HSE06-D3//r²SCAN+rVV10 run on SiH4 on 1 ML CH3-capped Si(111) (one CH3 atop each top Si), adsorbed without dissociation, 0.87/nm² (remark: not checked against measurements) finished: binding energy to the surface (negative if bound) = -0.18 eV
r²SCAN run on amorphous In-Ga-O with In:Ga = 1:1, 36 In atoms, quenched sample no. 2, free of defects (remark: not checked against measurements; a learned potential made the glass) finished: atom-to-atom spread (1σ) of the initial-state In 1s shift = 0.31 eV, initial-state min(E_B) − ⟨E_B⟩ for In 1s = -0.60 eV, highest initial-state In 1s core-level shift (CLS) with respect to the atoms' mean binding energy = 0.64 eV
r²SCAN run on substitutional F at the O site in amorphous InGaZnO4, threefold O site in the pristine host with Zn at 1.96 Å and In at 2.03 and 2.08 Å, E_F = E_C, ½F2 and ½O2 as references (remark: a learned potential made the glass; not checked against measurements; one site in one model; the ion has left its site, so it's more like an interstitial near a neutral vacancy; includes a lasting rearrangement of the glass) finished: E^f (q = -1) = -0.43 eV
HISS run on an interstitial H2 molecule in amorphous Ga-Zn oxide (Ga:Zn = 1:2), Fermi level at the conduction band minimum, against H2 gas (remark: a learned potential made the glass; not checked against measurements) finished: standard deviation in the energy of formation of non-dissociated H2 across sites adjoining voids (net charge 0) = 0.07 eV
HSE run on near-interface C dangling bond with three Si back-bonds at Al2O3/4H-SiC(0001), 0.9 Å into the 4H-SiC from interface 2, the C face, (000-1), of 4H-SiC against Al2O3, total charge 0, reaction: C• + H2 → C-H + H (remark: one path at one site in one model; the released atom ends up bonded, not free; this method missed its lab check) finished: energy barrier from the initial state to the transition state = 0.03 eV
r²SCAN ΔSCF on r²SCAN+rVV10 geometries run on bare Ru(0001), C atom (in CHO2; bonded to 2 O, and to Ru of the surface) of reacted HCOOH (split into CHO2 (on Ru) and H (on Ru)), coverage 0.99 per nm² (remark: other products may be lower) finished: binding energy of the C 1s photoemission line (zero at the Fermi level, calibrated using one measured line) = 286.68 eV
r²SCAN+SOC + Boltzmann transport with a constant relaxation time run on TlCu6S4 [No. 139], cell and coordinates from the r²SCAN meta-GGA (remark: the same calculation in r2SCAN missed its lab check on Hall coefficients for a constant mean free path; so anisotropic that a polycrystal's value can lie far from the mean) finished: ordinary Hall coefficient R_0 at 295 K in a weak field parallel to a (negative for electron-like carriers) = 2.84 ×10⁻¹⁰ m³/C, normal Hall coefficient at 295 K in a weak magnetic field parallel to c (negative for n-type conduction) = 4.92 ×10⁻¹⁰ m³/C, direction-averaged initial slope dρ_H/dB of the ordinary Hall resistivity at 295 K (negative if electron-like) = 3.53 ×10⁻¹⁰ m³/C
detailed balance with unit sticking on r²SCAN+rVV10//rev-vdW-DF2 run on CF3C(O)CCOH(ads) on Ir(211) (remark: the same calculation in rev-vdW-DF2 missed its lab check on binding energies) finished: common logarithm of the desorption rate coefficient k_des in s⁻¹ at 200 °C = -32.3, common logarithm of the desorption rate coefficient k_des in s⁻¹ at 300 °C = -23.1, common logarithm of the desorption rate coefficient k_des in s⁻¹ at 400 °C = -16.8